Crystal  Space group  Case  Theory  V/N [A^3/atom]
MnCo  #221  +1.5% strain applied along the [001] axis  MS1  11.4
KHf2PbO6  C2/c  -  MACE-MPA-0 (machine-learned potential)  18.1
C10H12N2Se4  #2  -  rVV10  11.9
ordered Cd0.25Hg0.25Zn0.5Se0.125S0.875  #6  -  GGA-PBEsol  22.5